Relaxed structures from a DFT study of one impact of a neutral 50 eV Ar atom on GaN(0001), with three Cl for every four top Ga atoms; incident along the normal, on a line that passes 1.65 Å from Cl 1.8 Å above the top and 1.91 Å from Cl 1.8 Å above the top

They can include metastable forms, forms that only their symmetry keeps from distorting, and reference structures, such as a clean host or a free molecule. Many lattices were held, and may come from another functional. Learned potentials proposed many of the starting structures, and made any amorphous part.

A slab after an impact (7 Cl, 72 Ga, 9 H and 72 N atoms), relaxed in r2SCAN with the first 33 atoms held:
160
Lattice="-5.5028 9.5311 0 -11.0056 0 0 0 0 30.7" pbc="T T F"
H -9.177 0.01 2
H -11.912 1.589 2
H -9.177 3.168 2
H -3.674 3.187 2
H -6.409 4.766 2
H -3.674 6.345 2
H -9.177 6.364 2
H -11.912 7.943 2
H -9.177 9.522 2
N -3.667 0.003 3.02
N -6.42 1.589 2.954
N -0.921 1.589 3.02
N -9.17 3.18 3.02
N -3.667 3.174 3.02
N -11.923 4.766 2.954
N -6.423 4.766 3.02
N -14.672 6.357 3.02
N -9.17 6.351 3.02
N -11.926 7.943 3.02
N -6.42 7.943 2.954
N -14.672 9.528 3.02
Ga -7.298 0.068 3.603
Ga -10.088 1.589 3.639
Ga -4.665 1.589 3.603
Ga -7.298 3.109 3.603
Ga -12.8 3.245 3.603
Ga -10.167 4.766 3.603
Ga -4.586 4.766 3.639
Ga -12.8 6.286 3.603
Ga -7.298 6.422 3.603
Ga -10.088 7.943 3.639
Ga -4.665 7.943 3.603
Ga -7.298 9.463 3.603
N -1.839 0.006 5.565
N -10.088 1.588 5.565
N -4.579 1.588 5.566
N -7.341 3.184 5.567
N -1.84 3.17 5.565
N -10.081 4.765 5.567
N -4.586 4.765 5.565
N -7.34 6.346 5.565
N -12.845 6.361 5.566
N -15.582 7.942 5.565
N -10.089 7.942 5.566
N -12.843 9.524 5.566
Ga -3.665 0.008 6.226
Ga -6.42 1.588 6.202
Ga -0.926 1.588 6.221
Ga -9.166 3.184 6.226
Ga -3.666 3.169 6.227
Ga -11.923 4.765 6.198
Ga -6.428 4.765 6.229
Ga -9.166 6.346 6.222
Ga -14.671 6.36 6.228
Ga -11.933 7.943 6.225
Ga -6.419 7.942 6.198
Ga -14.669 9.522 6.225
N -9.17 -0.001 8.177
N -3.669 0.002 8.179
N -11.921 1.589 8.174
N -6.422 1.588 8.169
N -9.17 3.178 8.179
N -3.673 3.177 8.179
N -11.925 4.766 8.167
N -6.417 4.764 8.181
N -9.17 6.357 8.175
N -3.67 6.35 8.179
N -11.925 7.944 8.179
N -6.416 7.942 8.165
Ga -7.337 0.003 8.83
Ga -10.088 1.587 8.823
Ga -4.591 1.589 8.828
Ga -7.334 3.174 8.828
Ga -1.837 3.178 8.82
Ga -10.091 4.769 8.819
Ga -4.585 4.765 8.834
Ga -12.842 6.353 8.824
Ga -7.333 6.357 8.825
Ga -10.09 7.943 8.822
Ga -4.586 7.94 8.829
Ga -7.334 9.528 8.823
N -7.338 0.006 10.795
N -10.088 1.584 10.77
N -4.595 1.595 10.789
N -7.331 3.174 10.788
N -1.845 3.176 10.772
N -10.09 4.768 10.774
N -4.584 4.767 10.797
N -12.852 6.355 10.782
N -7.331 6.353 10.777
N -15.587 7.939 10.786
N -10.095 7.944 10.771
N -7.339 9.525 10.773
Ga -3.671 0.002 11.414
Ga -0.92 1.587 11.414
Ga -9.171 3.171 11.403
Ga -3.671 3.177 11.444
Ga -11.931 4.763 11.403
Ga -6.421 4.768 11.441
Ga -9.165 6.362 11.412
Ga -11.927 7.939 11.415
Ga -6.416 7.942 11.446
Ga -14.682 9.528 11.443
Ga -6.422 1.59 11.46
Ga -3.676 6.357 11.465
N -11.923 1.594 13.349
N -9.18 0.009 13.391
N -3.691 0.004 13.361
N -6.425 1.593 13.439
N -9.169 3.171 13.361
N -3.671 3.175 13.411
N -11.934 4.76 13.356
N -6.417 4.762 13.393
N -9.164 6.379 13.358
N -3.678 6.357 13.433
N -11.938 7.93 13.382
N -6.41 7.949 13.376
Ga -10.085 4.773 13.932
Ga -10.111 1.592 14.028
Ga -4.57 1.581 14.044
Ga -12.828 3.162 14.04
Ga -7.358 3.203 14.038
Ga -4.599 4.758 14.042
Ga -12.833 6.336 14.029
Ga -10.1 7.957 13.997
Ga -12.861 9.507 14.028
Ga -7.308 6.382 14.08
Ga -4.617 7.976 14.124
Ga -7.337 9.529 14.06
N -1.914 0.087 15.904
N -10.088 4.78 15.871
N -10.129 1.6 15.982
N -12.828 3.178 15.992
N -4.611 4.75 16.041
N -12.803 6.28 16.036
N -7.354 6.289 15.965
N -10.125 7.94 15.995
N -15.451 7.985 16.029
N -12.811 9.502 15.998
N -4.6 1.594 16.071
N -7.392 3.176 16.066
Ga -9.124 6.366 16.325
Ga -6.45 1.585 16.392
Ga -3.682 6.378 16.369
Ga -9.176 0.026 16.645
Ga -9.26 3.184 16.577
Ga -3.644 3.181 16.616
Ga -11.862 4.695 16.588
Ga -9.105 9.479 16.585
Ga -0.962 1.482 16.662
Ga -6.467 4.843 16.699
Ga -11.939 7.907 16.671
Cl -10.682 4.006 18.548
Cl -8.823 0.799 18.707
Cl -12 7.605 18.83
Cl -3.347 3.34 18.857
Cl -6.643 4.706 18.869
Cl -9.018 9.4 18.858
Ga -1.576 1.463 19.028
Cl -1.258 1.437 21.144

A free molecule (2 Cl atoms, net moment 2 μB), relaxed in r2SCAN:
2
pbc="F F F"
Cl 1.027 -2.119 -0.309
Cl -1.027 2.119 0.309
